Simulation summary

Bi<sub>2</sub>Mg<sub>15</sub>Te<sub>12</sub> [R-3, rhombohedral]
functional: r2SCAN+rVV10
bulk modulus B<sub>0</sub>: 25 GPa

HgAl2SiO6 [C2]
functional: r²SCAN
bulk modulus B<sub>0</sub>: 141 GPa